vdW-DF predicts that tetragonal VW2MoSi8 [#123] has a DOS near EF (about ±0.4 eV) of 0.248 states/eV per atom. r2SCAN predicts that monoclinic Au5Sn [#12] has a DOS near EF (about ±0.4 eV) of 0.312 states/eV per atom and an ω_max(Γ) of the simulation cell of 124.3 1/cm. r2SCAN predicts that monoclinic Ba3Sc2ZrSO8 [#12] has a DOS near EF (about ±0.4 eV) of 0.518 states/eV per atom and an ω_max(Γ) of the simulation cell of 730.9 1/cm. HSE06 predicts that orthorhombic MgTiZrPd [#35] has a DOS near EF (about ±0.4 eV) of 0.451 states/eV per atom. SOGGA11 gives monoclinic SrInBi2 [#12] a DOS near EF (about ±0.4 eV) of 0.464 states/eV per atom. HSE06 predicts that orthorhombic LaPdZnGa2 [#22] has a DOS near EF (about ±0.4 eV) of 0.497 states/eV per atom. SCAN+rVV10 gives cubic PdAl2 [#225] (remark: doubtful) a DOS near EF (about ±0.4 eV) of 0.311 states/eV per atom. PBEsol predicts that tetragonal La2W4SiGe3C2 [#107] has a DOS near EF (about ±0.4 eV) of 0.456 states/eV per atom.